First-principles data

When a single W adatom on 1 ML pseudomorphic Zn/Cu(100) is calculated with RPBE (remark: not checked against measurements; the adatom is metastable, as it's lower once it enters or rearranges the surface; functionals disagree on its spin; the added element's arrangement is assumed), the barrier for exchange with a surface atom is 0.051 eV.